Computed values

Q: What does r2SCAN meta-GGA give for the (011) surface of MgRh₃ in Imm2 (Mg termination above Rh and, on the other side, Rh termination above Rh and Rh)?
A: The mean E_surf is 2.19 J/m^2 and the azimuthally averaged mean surface stress (tensile > 0) is 3.1 N/m.

Q: What does r2SCAN meta-GGA give for the (103) surface of BaNiCuAs2 in I-4m2 (ending in Ni over As and, on the other side, ending in Cu over As)?
A: The mean E_surf is 0.56 J/m^2 and the azimuthally averaged mean surface stress (tensile > 0) is 0.4 N/m.

Task: estimate the r2SCAN meta-GGA result for the (10-1) surface of PbPt₂O₄ in P-1 (O termination above O and 2 Pt and, on the other side, Pb termination above O).
Answer: mean E_surf 1.13 J/m^2 and azimuthally averaged mean surface stress (tensile > 0) 0.6 N/m

Q: What does r2SCAN meta-GGA give for the (10-11) surface of Ba₄BiO₆ in R-3c (Ba termination above O and, on the other side, O termination above O)?
A: The mean E_surf is 0.56 J/m^2 and the azimuthally averaged mean surface stress (tensile > 0) is 0.7 N/m.

Task: estimate the r2SCAN meta-GGA result for the (110) surface of C15 HfFe₂ (half a plane of Fe termination above HfFe).
Answer: mean E_surf 2.70 J/m^2 and azimuthally averaged mean surface stress (tensile > 0) 1.5 N/m

Task: estimate the r2SCAN meta-GGA result for the (001) surface of δ-Y2S3 in P21/m (ending in S over Y and, on the other side, ending in YS over S).
Answer: mean E_surf 0.62 J/m^2 and azimuthally averaged mean surface stress (tensile > 0) 0.4 N/m

Q: What does r2SCAN meta-GGA give for the (100) surface of CaSn₃ in Pm-3m (CaSn termination above 2 Sn and, on the other side, 2 Sn termination above CaSn)?
A: The mean E_surf is 0.54 J/m^2 and the azimuthally averaged mean surface stress (tensile > 0) is 1.0 N/m.

Task: estimate the r2SCAN meta-GGA result for the (0001) surface of Ru in P63/mmc (ending in Ru over Ru).
Answer: mean E_surf 2.54 J/m^2 and azimuthally averaged mean surface stress (tensile > 0) 3.0 N/m